{"compound": "orthorhombic VMoN2", "space_group": "Pmm2, No. 25", "method": "HSE06 hybrid DFT", "theoretical band gap [eV]": 0.00}